## Q³ α-cristobalite SiO2(101) surface (4.9 SiOH nm⁻²), band of the bend of OH bonded to Hf and Si (one mode per cell) at the reacting site before the step O-HfBr3* + H → O-HfBr2* + HBr (earlier: HfBr4 binds at O-H and loses Br as HBr), cell area 1.6 nm²
PBEsol results
remark: not checked against measurements
infrared intensity (per cell, field normal to the surface): 110 km/mol

## the gas-phase ligand exchange SiF4 + AlI3 → SiF3I + AlFI2
transition-state theory with Eckart tunneling on r²SCAN-D4//ωB97X-D3(BJ) results
remark: not checked against measurements
log10 of the rate constant in cm³ molecule⁻¹ s⁻¹ (100 °C, high-pressure limit): -20.2
log10 of the rate constant in cm³ molecule⁻¹ s⁻¹ (200 °C, high-pressure limit): -18.9
log10 of the rate constant in cm³ molecule⁻¹ s⁻¹ (300 °C, high-pressure limit): -18.1
log10 of the rate constant in cm³ molecule⁻¹ s⁻¹ (400 °C, high-pressure limit): -17.5

## glassy Ta3N5, reaction Ta-N + HCl → Ta-Cl + H-N of one molecule with one Ta-N bond, single 2 Å bond chosen for a low TS, attacked Ta in TaN_5 coordination, leaving N in NTa_3 coordination with angles of 113° and 137° to the bond, before the molecule comes
r²SCAN+rVV10 results
remark: a learned potential made the glass
Bader charge of the attacked Ta: 2.56 e
Bader charge of the leaving N: -1.53 e

## wurtzite AlN with Zn on 16.7% of the cation sites and Si on 16.7% of the cation sites, (0001) film at -1% biaxial strain, one quasi-random Al32Zn8Si8N48 cell, uniform polarization reversal through the layered hexagonal structure
r²SCAN results
remark: the same calculation in r2SCAN+rVV10 missed its lab check; real films switch at far lower fields
intrinsic coercive field from the path's steepest slope (forward): 48.1 MV/cm
intrinsic coercive field from the path's steepest slope (backward): 49.1 MV/cm

## ZB AlN containing 16.7% iron (cation basis), relaxed lattice parameters and positions (zero stress), one Al40Fe8N48 SQS, no configurational averaging
r²SCAN+rVV10 results
remark: an electronic state is unsure
volume per cation site: 21.22 Å³
net spin moment of the cell (from a start with parallel spins): 40 μB

## bare Pt(111), O atom (bonded to Ru, and to Pt of the surface; one of 3 alike) of intact adsorbed RuO4, coverage 0.94 per nm²
r²SCAN ΔSCF on r²SCAN+rVV10 geometries results
remark: its lab check passed, but had no case like this
core-level O 1s binding energy (from the Fermi level, calibrated to one measured line): 529.66 eV

## rhombohedral lanthanum aluminum oxide, Ni(Al), spin state with total moment 0 μB for defect charge +1 and 1 μB for defect charge 0
DD-r²SCAN results
transition level above valence band (+1/0): 1.48 eV
transition level below conduction band (+1/0): 4.77 eV

## theta-aluminium oxide, Mg(Al)–Mg(Al) complex, charge +1, spin 3/2, on the Al site with 4 O at a mean 1.77 Å and the Al site with 6 O at a mean 1.93 Å, about C1 symmetry, nucleus: Mg with 4 O at 1.85 to 1.93 Å, part of the defect, 1.91 Å from the atom with the most spin
PBEsol on HSE06 geometries results
remark: the isotropic part lacks core polarization
isotropic ²⁵Mg hyperfine coupling a: 2.42 MHz
axial ²⁵Mg hyperfine coupling b (A∥ = a + 2b): -0.04 MHz